{"compound": "ThSi2-type YSi2", "system": "+3% biaxial strain in the (110) plane, other dimensions held", "method": "HSE06 hybrid DFT", "N(E) within ~0.2 eV of E_F [states/eV per atom]": 0.261, "strain energy E_s [meV per atom]": 21.40, "average in-plane stress (σ_xx + σ_yy)/2 (tensile > 0) [GPa]": 5.637}
{"compound": "SrLaAgCu", "space_group": "No. 216", "method": "HSE06 hybrid DFT", "N(E) within ~0.2 eV of E_F [states/eV per atom]": 0.722, "average Fermi velocity [10⁵ m/s]": 4.375}
{"compound": "TaCoNiCu", "space_group": "Pmmm", "method": "mBEEF", "N(E) within ~0.2 eV of E_F [states/eV per atom]": 1.258, "average Fermi velocity [10⁵ m/s]": 1.992}
{"compound": "CuTeF6", "space_group": "No. 225", "method": "r²SCAN+D3(BJ)", "N(E) within ~0.2 eV of E_F [states/eV per atom]": 0.176}
{"compound": "BaGa3Al", "space_group": "I4mm", "method": "AM05+SOC", "N(E) within ~0.2 eV of E_F [states/eV per atom]": 0.305}
{"compound": "Sr2AuO4", "space_group": "I4/mmm", "system": "on the lattice of Sr2CuO4", "method": "HISS", "N(E) within ~0.2 eV of E_F [states/eV per atom]": 0.057}
{"compound": "Nb3Sc2Zn", "space_group": "No. 123", "method": "vdW-DF3-opt2", "N(E) within ~0.2 eV of E_F [states/eV per atom]": 1.058}
{"compound": "La2Pd2PBiO2", "space_group": "No. 99", "method": "HSE06 hybrid DFT", "N(E) within ~0.2 eV of E_F [states/eV per atom]": 0.356}
{"compound": "MgIrGa", "space_group": "No. 107", "system": "+2% biaxial strain in the (001) plane, other dimensions held", "method": "rSCAN", "N(E) within ~0.2 eV of E_F [states/eV per atom]": 0.441, "average Fermi velocity [10⁵ m/s]": 3.460}
{"compound": "SnPb3C2Ge2", "space_group": "No. 25", "system": "+0.8% biaxial strain in the (001) plane", "method": "HSE06 hybrid DFT", "N(E) within ~0.2 eV of E_F [states/eV per atom]": 0.211, "strain energy E_s [meV per atom]": 1.047, "average in-plane stress (σ_xx + σ_yy)/2 (tensile > 0) [GPa]": 0.851}
{"compound": "TiNbSi", "space_group": "No. 129", "method": "HSE06 hybrid DFT", "N(E) within ~0.2 eV of E_F [states/eV per atom]": 0.398}
{"compound": "V2MoSi2", "space_group": "P4/mbm", "method": "HSE06 hybrid DFT", "N(E) within ~0.2 eV of E_F [states/eV per atom]": 0.496}
{"compound": "CaIr2Al3", "space_group": "No. 123", "method": "r²SCAN+SOC", "N(E) within ~0.2 eV of E_F [states/eV per atom]": 0.235}
{"compound": "TaRhNi2", "space_group": "No. 119", "method": "DFT (PBEsol)", "N(E) within ~0.2 eV of E_F [states/eV per atom]": 0.786, "average Fermi velocity [10⁵ m/s]": 2.727, "G_VRH [GPa]": 101.8, "aggregate Young's modulus Y (VRH) [GPa]": 269.7, "C11 [GPa]": 329.0, "C12 [GPa]": 221.6}
{"compound": "Hf2ZrN", "space_group": "Immm", "method": "HSE06 hybrid DFT", "N(E) within ~0.2 eV of E_F [states/eV per atom]": 0.363, "average Fermi velocity [10⁵ m/s]": 4.411}
{"compound": "AuPd2In3", "space_group": "P4/mmm", "method": "WC", "N(E) within ~0.2 eV of E_F [states/eV per atom]": 0.308}